DFT results

crystal & symmetry & system & method & remark & result \\
\hline
InI & Cmcm & (010) face, 18.6 Å thick layer & LDA & - & calculated min. direct gap 1.160 eV \\
GaAl$_{3}$O$_{6}$ & R3 & Hg$_{Ga}$ center, 1 of 4 replaced & PBE & - & a-axis lattice constant 4.923 Å; cell length c 13.34 Å; average distance from the dopant site to its 6 nearest neighbors 2.254 Å; change in average atomic volume 2.863 % \\
MgSnN2 & P3m1 & (11-20) surface, 3.4 Å film & LAK & - & ionisation energy 5.77 eV \\
Ba2TiZrO6 & P4/mmm & - & PBEsol & - & ΔH$_{f}$ -3.30 eV/atom \\
Al$_{3}$GaSb$_{4}$ & P$\bar{4}$3m & - & PBEsol & - & Hill shear modulus 29.35 GPa; Young's modulus (Voigt–Reuss–Hill average) 74.44 GPa; ΔH$_{mix}$ relative to GaSb (F$\bar{4}$3m) and AlSb (F$\bar{4}$3m) 3.070 meV per atom; polycrystalline Poisson's ratio ν (Hill average) 0.268; Vickers hardness (empirical model) 4.432 GPa; longitudinal acoustic velocity (polycrystalline average) 4.517 km/s \\
HfTiSi$_{4}$ & C2/m & (001) face, 14.5 Å thick layer & PBE & - & surface energy 1.49 J/m² \\
Heusler Co2MnGa & Fm-3m & (110) surface, 4.0 Å film & PBE & - & work function Φ 4.38 eV \\
β-NaAlO$_{2}$ & - & (010) face, 3.5 Å thick layer & AM05 & - & ionisation energy 5.24 eV \\
TiWGe$_{2}$Si$_{2}$ & C2 & (100) face, 8.3 Å thick layer & PBEsol & - & density of states within about 0.2 eV of the Fermi energy 0.558 states/eV per atom \\
ZnGeHf$_{2}$O$_{6}$ & R3 & - & LDA & - & average volume per atom 11.8 Å^3/atom \\
In & Cmce & (001) face, 7.6 Å thick layer & PBEsol & doubtful & density of states within about 0.2 eV of the Fermi energy 0.443 states/eV per atom \\
Zn3SSeTe & P3m1, trigonal & neutral Zn vacancy defect (Vac_Zn) (next to 1 S and 3 Se), cell size N_atoms = 36 & PBEsol & doubtful: the moment doesn't fit the electron count, so bands are partly filled on this k-mesh & calculated largest energy gap near the Fermi level 0.775 eV; calculated gap between the highest occupied and lowest unoccupied levels 0.000 eV \\
Ti$_{2}$CrN$_{3}$ & Immm & (001) face, 13.2 Å thick layer & PET-OMat-S (machine-learned potential) & - & surface energy 2.35 J/m² \\
AuCoAs2 & P-3m1 & (10-10) surface, 6.7 Å film & PBE & - & density of states within about 0.2 eV of the Fermi energy 0.753 states/eV per atom \\
In$_{3}$GaSe$_{4}$ & - & 2D sheet & PBEsol & doubtful: the cell and its end members may not have kept one structure & enthalpy of mixing from the two-dimensional end members InSe and GaSe of the same structure type 7.488 meV per atom \\
SnO & - & F substituting for O in a sheet, 5.56% F & PBEsol & - & work function Φ 2.83 eV \\